DFT results

Q: What does r2SCAN give for L21 Co2TiAl?
A: The real relative permittivity (n² − k²) at 633 nm is 15 and the imaginary part of the dielectric constant at a wavelength of 633 nm is 20.

Q: What does r2SCAN give for Ba2AuIn in P4/mmm?
A: The real relative permittivity (n² − k²) at 633 nm is -4.7 and the imaginary part of the dielectric constant at a wavelength of 633 nm is 6.0.